Computed values

r2SCAN on r2SCAN+rVV10 geometries predicts that the 180° domain wall on (10-10) in wurtzite Al0.500Zn0.250Hf0.250N (the zigzag inversion boundary IDB*, one random arrangement of 216 sites) (remark: not checked against measurements) has an EDW of 167 mJ/m² and an average domain wall migration barrier per unit area for a one-step advance of a flat wall of 269 mJ/m². LDA on r2SCAN+rVV10 geometries predicts that the 180° domain wall on (010) in polar orthorhombic (Pca21) Zr0.821Ti0.179O2 (with the tetragonal pattern reversed and the polar layers in register, which is locally Pbca, one random arrangement of 168 sites) (remark: not checked against measurements) has an EDW of -1 mJ/m². PBEsol on r2SCAN+rVV10 geometries gives a 180° wall with an (010) wall plane in the polar o-phase (Pca2_1) of Hf0.944Y0.028Nb0.028O2 (with the tetragonal pattern kept and the polar layers in register, one random arrangement of 216 sites) (remark: not checked against measurements) an EDW of 424 mJ/m². r2SCAN+rVV10 predicts that a 180° wall with an (010) wall plane in the polar o-phase (Pca2_1) of Hf0.889Y0.056Nb0.056O2 (with the tetragonal pattern kept and the polar layers in register, one random arrangement of 216 sites) (remark: not checked against measurements; a lower form on the path isn't counted) has an EDW of 355 mJ/m² and a mean domain-wall migration barrier for a flat wall moving one step, oxygen staying in its cation tetrahedron of 87 mJ/m².